Simulation summary

Within r2SCAN, Pd6Sr2Ge [C2/m, No. 12] is found to have an average Bader volume per Sr atom of 17.1 Å3, an average Bader volume per Pd atom of 20.3 Å3 and an average Bader volume per Ge atom of 15.7 Å3.